Simulation summary

Calculations on copper mercury indium telluride (CuHg2InTe4) [Cm, No. 8] with vdW-DF yield a volume of 36.5 A^3/atom. Calculations on lithium copper bromide (Li4CuBr5) [R3m, No. 160] with PET-OMat-S (machine-learned potential) yield a bulk modulus of 23 GPa.